lanthanum yttrium sulfide [P2_1/m] by r2SCAN+rVV10 → theoretical least direct gap 1.20 eV
NaFeO2 [P41212] by r2SCAN+U → distance to the next valence band of its spin 0.00 eV
Ag4TiSe4 [I-42m] by r2SCAN+rVV10 shifted to the HSE06 gap → refractive index at 589 nm (across c) 3.20, refractive index at 589 nm (along c) 3.19
Mn2Pt9As [P4/mmm] by r²SCAN → field gradient Vzz (Mn) 0.01 ×10²¹ V/m², field gradient Vzz (As) 1.97 ×10²¹ V/m², field gradient's asymmetry (As) 0.00, quadrupole coupling size (As) 14.9 MHz, highest NQR line (As) 7.43 MHz
Y2ScIr2 [P4/mbm] by r²SCAN → mean Bader basin volume (Y) 15.7 Å³, mean Bader basin volume (Sc) 15.8 Å³, mean Bader basin volume (Ir) 30.5 Å³
BiTaF8 [P2_1/m] by r²SCAN → r2SCAN gap without the coupling 5.16 eV
LaNiCu2Al4 [R-3m] by r²SCAN → absorption of a small sphere in water (400 to 700 nm) 16 μm²/μm³, absorption of a small sphere in water (700 to 1350 nm) 7.1 μm²/μm³
YAg2F5 [Pnma] by r²SCAN → hole mass (along b) 2.8 m_e, hole mass (along a) 24 m_e
Rb2Cd3SnP4 [Cm] by r2SCAN+rVV10 → states at the Fermi level per eV per atom of its element (Cd 4d) 0.005, states at the Fermi level per eV per atom of its element (Sn 5s) 0.017, states at the Fermi level per eV per atom of its element (Sn 5p) 0.011, states at the Fermi level per eV per atom of its element (P 3p) 0.071
La2Au4GeBi [P-3m1] by r²SCAN → interband ε2 (3 eV) 13, interband ε2 (5 eV) 6.7
CrMn2As4 [C2/m] by r²SCAN → volume 18 Å³ per atom
Tm5Tl3 [P6_3/mcm] by r²SCAN → density 11 g/cm³
YMn6Si6 [P6/mmm] by r²SCAN (remark: metallic, and in good metals electrons carry most of the heat) → bulk over shear modulus 1.30, longitudinal sound speed 7.53 km/s, transverse sound speed 4.64 km/s, mean sound speed 5.12 km/s, Debye temperature 641 K, minimum lattice thermal conductivity 1.7 W/(m K)
LaPd2Al2 [I4/mmm] by r²SCAN → resistivity times mean free path along worst axis 12.0 ×10⁻¹⁶ Ω m²
C2H8CdN4O8Re2S2 [P-1] by r2SCAN+rVV10 → nearest neighbours (N–H) 1.01 Å, nearest neighbours (C–N) 1.32 Å, nearest neighbours (Re–O) 1.71 Å, nearest neighbours (C–S) 1.73 Å, nearest neighbours (Cd–O) 2.31 Å
Y3Pd3Al2 [P6_3/mcm] by r²SCAN → plasma frequency 3.19 eV, rms Fermi velocity 3.62 ×10⁵ m/s, resistivity times mean free path 19.9 ×10⁻¹⁶ Ω m², lowest plasma frequency 2.44 eV, highest plasma frequency 4.31 eV, resistivity times mean free path along best axis 12.1 ×10⁻¹⁶ Ω m²
Mg3Pd2Ag3 [P-62m] by r²SCAN → volume 17 Å³ per atom
Rb3Mn2I2Br5 [I4/mmm] by r2SCAN+U+rVV10 → Neel temperature 46 K, mean field temperature 94 K, Curie Weiss temperature -130 K, magnon bandwidth 9.5 meV, fastest magnon speed 5.1 km/s
La6RhIn3 [Pnnm] by r²SCAN → resistivity times mean free path along worst axis 40.4 ×10⁻¹⁶ Ω m²
YAsTe [Pnma] by r2SCAN+rVV10 → shear modulus 48.1 GPa, Young's modulus 118 GPa, Poisson ratio 0.23, density 6.42 g/cm³, hydrostatic bulk modulus 71.4 GPa, universal anisotropy index 0.25
NaAu(SO4)2 [P2_1/c] by r2SCAN shifted to the HSE06 gap → onset of direct absorption at 1 per μm 3.60 eV, theoretical onset above band gap 0.08 eV, onset of direct absorption at 10 per μm 3.81 eV, direct absorption at 589 nm 0.00 per μm, efficiency of an ideal solar cell 0.5 μm thick by direct absorption 0.9 %
YMgAuGa [F-43m] by r²SCAN → states at the Fermi level per eV per atom of its element (Y 4d) 0.40, states at the Fermi level per eV per atom of its element (Au 5d) 0.068, states at the Fermi level per eV per atom of its element (Ga 4s) 0.031, states at the Fermi level per eV per atom of its element (Ga 4p) 0.39
Ca2AlVO5 [Cm] by r2SCAN+U → elastic constant (C46) 9.1 GPa
Y6ZnGe2S14 [P3] by r2SCAN shifted to the HSE06 gap → refractive index at long wavelengths 2.56, electronic permittivity 6.55, refractive index at 589 nm 2.71, birefringence at long wavelengths 0.035, birefringence at 589 nm 0.042, Abbe number 14